Computed values

tetragonal Ru2Ge3, under biaxial strain of +3% in the (001) plane, other dimensions fixed | hybrid DFT (HSE06) | theoretical band gap 0.67 eV [expt.: unstrained Ru2Ge3 (tetragonal high-temperature phase, P-4c2): band gap = 0.34 eV (high-temperature phase, gap derived from resistivity, resistivity vs temperature)]
Hf2TiRu3Fe3Si3 (space group Imm2) | SevenNet-0 (machine-learned potential) | lowest ω_opt(Γ) (< 0 if imaginary) 53.28 cm-1
SrRuTeO6 (space group P312), under uniaxial strain of -1.6% in the [0001] direction | DFT (PBEsol) | maximum spin magnetic moment on a single atom 1.231 Bohr magnetons | energy relative to the unstrained structure 0.981 meV/atom | axial stress under uniaxial loading (tensile positive) -1.369 GPa
CeCuGe (space group P6_3/mmc), under biaxial strain of +0.8% in the (0001) plane | DFT (PBEsol) | lowest ω_opt(Γ) (< 0 if imaginary) 56.99 cm-1
Sc2BiS (space group C2/m) | r2SCAN+SOC | cell volume per atom 21.9 Å³ per atom
Al2AsSb (space group Pmn2_1), P = 3 GPa | PET-OMAD-S (machine-learned potential) | κl,avg (300 K) 18.62 W/m-K | average lattice thermal conductivity of the isotopically pure crystal at room temperature 18.82 W/m-K
W3CrSi2C6 (space group P3m1) | DFT (PBEsol) (remark: without LO-TO splitting) | highest phonon wavenumber at q = 0 (without LO–TO splitting) 777 cm-1
Ti2CSi (space group Pmn2_1) | rev-vdW-DF2 | DOS near EF (about ±0.2 eV) 0.364 states/eV per atom